Calculated properties

| Formula | Space group | Case | Method | Remark | Result |
|---|---|---|---|---|---|
| lithium niobate-type MgTiO3 | - | Ta substituting for Ti, 1 in 8 | r2SCAN meta-GGA | - | substitution energy 1.64 eV |
| MgCu2GeSe4 | I-42m | neutral Cu vacancy, 32-atom cell, from the pure elements | r2SCAN+D3(BJ) | - | E_form 0.45 eV |
| MgZr2Ir3 | P4/mmm | (101)-oriented surface, 12.4 Å film | DFT-LDA | - | work function φ 3.88 eV |
| W3Mo2Ge2Si8 | C2/m | Zn substituting for Ge, 1 in 6 | r2SCAN+SOC | - | average DOS within approximately ±0.4 eV of the Fermi level 0.200 states/eV per atom |
| UNi2Al3 | Cmmm | La substituting for U, 1 in 6 | r2SCAN meta-GGA | - | average DOS within approximately ±0.4 eV of the Fermi level 0.609 states/eV per atom; near-E_F spin polarization 6.57 %; total spin moment per cell 2.31 μ_B; largest local spin magnetic moment μ_spin 2.288 μ_B |
| rock-salt CrN | Fm-3m | (001)-oriented surface, 6.1 Å film | PBEsol+SOC | not the ground state; doubtful: it includes the strain energy of another functional's geometry | specific surface energy 1.48 J/m^2 |
| SnGe2SiO8 | P2/m | - | MACE-MPA-0+D3(BJ) (machine-learned potential) | - | K_0 223 GPa |
| Ni3Cu2Ga | Cmmm | (100)-oriented surface, 5.5 Å film | DFT (PBEsol) | - | specific surface energy 2.13 J/m^2 |
| HfAuCu4 | F-43m | neutral Au vacancy, 24-atom cell, from the pure elements | PET-OMat-S (machine-learned potential) | - | E_form 2.76 eV |
| Pd6CuIn5 | C2/m | neutral In vacancy (site 2 of 3), 24-atom cell | HSE06 hybrid DFT | - | average DOS within approximately ±0.4 eV of the Fermi level 0.295 states/eV per atom |
| YZrMo4 | F-43m | - | rMS-RPBEl | - | average DOS within approximately ±0.4 eV of the Fermi level 0.890 states/eV per atom |
| Sr3SSe2 | Immm | neutral Se vacancy, 30-atom cell | r2SCAN+D4 | - | total spin moment per cell 0.000 μ_B; largest local spin magnetic moment μ_spin 0.000 μ_B |
| LaBiAl2O6 | R32 | Sn substituting for Bi, 1 in 4 | r2SCAN meta-GGA | - | substitution energy 0.89 eV |
| InGaAl4P6 | P3m1 | Zn substituting for In, 1 in 4 | HSE06 hybrid DFT | doubtful: the k-mesh, or the interpolation on it, may be too coarse | computed widest gap in the density of states around E_F 1.675 eV |
| Cd4Hg2S5Se | P3m1 | - | r2SCAN meta-GGA | - | lattice parameter a 4.207 Å; c 20.56 Å |
| RbAgF2 | R-3m | (10-10)-oriented surface, 3.5 Å film | r2SCAN meta-GGA | - | VBM depth below vacuum 4.97 eV |
| Pb3CdSSe3 | Cm | (010)-oriented surface, 6.3 Å film | HLE16 | - | computed band gap 1.16 eV |
| MnVCo4Sn6 | Immm | - | r2SCAN meta-GGA | - | calculated density 7.971 g/cc; mean NN distance 2.650 Å; lattice parameter a 5.426 Å; cell length b 8.867 Å; c 9.126 Å; average distance d_avg from Mn to the 10 nearest atoms 2.684 Å |
| Rb5CuBiSb | R3m | - | DFT (PBEsol) | doubtful | ε_s 15.5 |
| Ta2WMo8 | C2/m | - | r2SCAN meta-GGA | - | average DOS within approximately ±0.4 eV of the Fermi level 0.475 states/eV per atom |
| TaMnRh6 | P4/mmm | - | r2SCAN meta-GGA | - | net magnetization 0.46 μ_B/atom |
| Ta3MoS6Se2 | Imm2 | N substituting for S (site 2 of 3), 1 in 12 | r2SCAN+SOC | - | average DOS within approximately ±0.4 eV of the Fermi level 0.401 states/eV per atom |
| Sc6CN2 | C2/m | (100)-oriented surface, 6.9 Å film | DFT-LDA | - | work function φ 2.95 eV |
| NbAsO5 | P4/n | (100) surface, 6.6 Å film | MS0 | - | VBM depth below vacuum 8.35 eV |